Ca32HfTi7N32 [P1] | r²SCANh | density: 3.28 g/cm³ | energy above competing phases: 2 meV/atom
ZrBr [R-3m], no spin | DFT-r2SCAN | density: 5.44 g/cm³ | cohesive energy: 4.68 eV/atom | states at Fermi level: 0.15 per eV per atom
Ag1 Li1 S4 Si1 Sr1 [I-4] | DFT-r2SCAN | density: 3.52 g/cm³ | energy above competing phases: 0 meV/atom | cohesive energy: 4.14 eV/atom
Zr6Ru7Ga16 intermetallic [Fm-3m] | DFT-r2SCAN | density: 8.42 g/cm³ | energy above competing phases: 64 meV/atom | cohesive energy: 4.79 eV/atom | states at Fermi level: 0.42 per eV per atom
LaTaO4 [P2/c] | r²SCAN+rVV10 | density: 7.77 g/cm³ | energy above competing phases: 6 meV/atom | cohesive energy: 7.53 eV/atom
copper cadmium selenide CuCd4Se5 [I-4m2] | r²SCAN+rVV10 | density: 5.68 g/cm³ | energy above competing phases: 44 meV/atom | cohesive energy: 2.87 eV/atom | states at Fermi level: 0.28 per eV per atom
Hf2AlB [P63/mmc] | DFT-r2SCAN | density: 9.16 g/cm³ | energy above competing phases: 256 meV/atom | cohesive energy: 6.03 eV/atom | states at Fermi level: 0.58 per eV per atom
La6Pd13Zn4 intermetallic [Im-3m] | DFT-r2SCAN | density: 8.98 g/cm³ | energy above competing phases: -23 meV/atom | cohesive energy: 4.42 eV/atom | states at Fermi level: 0.39 per eV per atom
Cs1 F4 I1 O1 [Pnma] | DFT-r2SCAN | density: 4.06 g/cm³ | energy above competing phases: -61 meV/atom | cohesive energy: 3.09 eV/atom
Ca2GeO4 (calcium orthogermanate) [Fd-3m] | r²SCAN+rVV10 | density: 4.02 g/cm³ | energy above competing phases: 136 meV/atom | cohesive energy: 5.55 eV/atom [measured: Ca2GeO4 (α): density = 3.62 g/cm³]
thallium calcium hafnium fluoride TlCaHfF7 [Cmcm] | DFT-r2SCAN | density: 5.69 g/cm³ | energy above competing phases: -2 meV/atom | cohesive energy: 5.41 eV/atom
strontium nickel osmium oxide Sr16Ni15OsO48 [Cm] | r²SCAN+U | density: 5.51 g/cm³ | energy above competing phases: 27 meV/atom